Simulation summary

| Compound | System | Method | Remark | Initial-state contribution to the Ga 1s binding energy shift from the average over Ga atoms in the defect-free film [eV] | ΔEB(Ga 1s, initial state) with respect to the same site in the defect-free cell [eV] |
|---|---|---|---|---|---|
| a-In-Ga-O (cation ratio In:Ga = 1:2) | Ga atom (bonded to 4 O; 3.67 Å from the defect) at an O vacancy (charge 0; the missing O was bonded to 1 In and 2 Ga; nearest metals In at 1.6 Å, Ga at 1.7 Å, Ga at 2.4 Å, Ga at 3.2 Å and Ga at 3.7 Å) | r2SCAN | not checked against measurements; a learned potential made the glass; with the core hole its sign may differ | 0.03 | 0.12 |
| a-Ga2O3 | Ga atom (bonded to 4 O; to 5 O without the defect; 3.44 Å from the defect) at interstitial H (charge +1; as a hydroxyl; nearest metals Ga at 2.4 Å, Ga at 2.4 Å, Ga at 2.8 Å, Ga at 3.0 Å and Ga at 3.3 Å) | r2SCAN | not checked against measurements; a learned potential made the glass; without the cell's charged background, about 0.2 eV higher per unit of positive charge; with the core hole its sign may differ | 0.66 | 0.28 |
| a-Ga-Zn-O (cation ratio Ga:Zn = 2:1) | Ga atom (bonded to 5 O; to 4 O without the defect; 2.57 Å from the defect) at an O vacancy holding two H (charge +2; as one H on metal and a hydroxyl; the missing O was bonded to 2 Ga and 1 Zn; nearest metals Zn at 1.7 Å, Ga at 1.8 Å, Ga at 3.1 Å, Ga at 3.3 Å and Ga at 3.3 Å) | r2SCAN | not checked against measurements; a learned potential made the glass; includes a lasting rearrangement of the glass; without the cell's charged background, about 0.2 eV higher per unit of positive charge; with the core hole its sign may differ | 0.24 | 0.48 |
| amorphous indium gallium zinc oxide with an atomic ratio of In:Ga:Zn = 2:3:1 | Ga atom (bonded to 5 O; 3.75 Å from the defect) at interstitial H (charge -1; as H on metal; nearest metals Zn at 1.7 Å, Ga at 2.0 Å, In at 2.2 Å, In at 2.3 Å and Zn at 2.9 Å) | r2SCAN | not checked against measurements; a learned potential made the glass; usually not the lowest form at this charge; without the cell's charged background, about 0.2 eV higher per unit of positive charge; with the core hole its sign may differ | 0.18 | -0.06 |
| a-Ga-Zn-O (cation ratio Ga:Zn = 5:1) | Ga atom (bonded to 5 O; 2.96 Å from the defect) at an O vacancy (charge +2; the missing O was bonded to 3 Ga and 1 Zn; nearest metals Ga at 1.9 Å, Ga at 2.3 Å, Zn at 2.5 Å, Ga at 2.8 Å and Ga at 3.0 Å) | r2SCAN | not checked against measurements; a learned potential made the glass; includes a lasting rearrangement of the glass; without the cell's charged background, about 0.2 eV higher per unit of positive charge; with the core hole its sign may differ | 0.34 | 0.21 |
| a-Ga-Zn-O (cation ratio Ga:Zn = 1:1) | Ga atom (bonded to 4 O; 3.00 Å from the defect) at interstitial H (charge -1; as a hydroxyl; nearest metals Ga at 2.4 Å, Zn at 2.5 Å, Zn at 2.5 Å, Ga at 2.8 Å and Ga at 3.0 Å) | r2SCAN | not checked against measurements; a learned potential made the glass; metals trap two of the electrons; without the cell's charged background, about 0.2 eV higher per unit of positive charge; with the core hole its sign may differ | 0.57 | 0.15 |
| a-In-Ga-O (cation ratio In:Ga = 1:5) | Ga atom (bonded to 4 O; 3.88 Å from the defect) at an O vacancy (charge +2; the missing O was bonded to 3 Ga; nearest metals Ga at 2.1 Å, Ga at 2.3 Å, Ga at 2.7 Å, Ga at 2.7 Å and Ga at 3.8 Å) | r2SCAN | not checked against measurements; a learned potential made the glass; without the cell's charged background, about 0.2 eV higher per unit of positive charge; with the core hole its sign may differ | -0.35 | -0.04 |
| a-Ga-Zn-O (cation ratio Ga:Zn = 1:2) | Ga atom (bonded to 4 O; 2.90 Å from the defect) at an O vacancy (charge +2; the missing O was bonded to 1 Ga and 2 Zn; nearest metals Zn at 2.3 Å, Zn at 2.6 Å, Ga at 2.9 Å, Zn at 3.1 Å and Zn at 3.1 Å) | r2SCAN | not checked against measurements; a learned potential made the glass; without the cell's charged background, about 0.2 eV higher per unit of positive charge; with the core hole its sign may differ | 0.37 | 0.56 |
| amorphous indium gallium zinc oxide with an atomic ratio of In:Ga:Zn = 1:4:1 | Ga atom (bonded to 4 O; to 5 O without the defect; 3.75 Å from the defect) at an O vacancy holding one H (charge -1; as H on metal; the missing O was bonded to 2 Ga and 1 Zn; nearest metals Ga at 1.3 Å, Ga at 1.7 Å, Zn at 2.1 Å, Ga at 3.0 Å and Ga at 3.5 Å) | r2SCAN | not checked against measurements; a learned potential made the glass; metals trap two of the electrons, and in HSE06 such forms are almost never as stable as charge +1; without the cell's charged background, about 0.2 eV higher per unit of positive charge; with the core hole its sign may differ | -0.03 | -0.27 |
| amorphous indium gallium zinc oxide with an atomic ratio of In:Ga:Zn = 3:2:1 | Ga atom (bonded to 5 O; 3.42 Å from the defect) at interstitial H (charge +1; as a hydroxyl; nearest metals Zn at 2.4 Å, In at 2.6 Å, Zn at 2.8 Å, Ga at 3.2 Å and Ga at 3.4 Å) | r2SCAN | not checked against measurements; a learned potential made the glass; without the cell's charged background, about 0.2 eV higher per unit of positive charge; with the core hole its sign may differ | 0.20 | 0.09 |
| a-In-Ga-O (cation ratio In:Ga = 1:1) | Ga atom (bonded to 4 O; 3.55 Å from the defect) at an O vacancy holding one H (charge +1; as H on metal; the missing O was bonded to 1 In and 2 Ga; nearest metals Ga at 1.9 Å, Ga at 1.9 Å, In at 2.4 Å, In at 3.4 Å and Ga at 3.5 Å) | r2SCAN | not checked against measurements; a learned potential made the glass; without the cell's charged background, about 0.2 eV higher per unit of positive charge; with the core hole its sign may differ | 0.47 | 0.04 |
| amorphous indium gallium zinc oxide with an atomic ratio of In:Ga:Zn = 1:3:2 | Ga atom (bonded to 4 O; 3.48 Å from the defect) at interstitial H (charge -1; as H on metal; nearest metals In at 1.8 Å, In at 2.3 Å, Ga at 2.4 Å, Ga at 2.7 Å and Ga at 3.1 Å) | r2SCAN | not checked against measurements; a learned potential made the glass; usually not the lowest form at this charge; includes a lasting rearrangement of the glass; without the cell's charged background, about 0.2 eV higher per unit of positive charge; with the core hole its sign may differ | -0.23 | -0.12 |